Computed values

Task: estimate the PBEsol result for CaRh2As2 in I4/mmm.
Answer: average volume per atom 18 Å³ per atom

Task: estimate the HSE06+D3 result for ThNBr in P4/nmm.
Answer: average volume per atom 20 Å³ per atom